Simulation summary

LaB6 (lanthanum hexaboride) [Pm-3m], +3% shear strain between [110] and [001] by PBE → mean NN distance 1.852 angstrom, minimum first-shell distance around B 1.660 angstrom, longest B–X distance (X = first-shell neighbor) 1.767 angstrom
CdGa2PbO6 [P-3m1], on the lattice of CdGa2SnO6 by PBE+D3(BJ) → mean NN distance 1.999 angstrom, mean bond length between the Pb site and its 6 nearest neighbours 2.195 angstrom